Within r²SCAN, Li5C9PO10 in Cm (middle pair) is found to have a pair association energy (negative favors association) of -1.396 eV.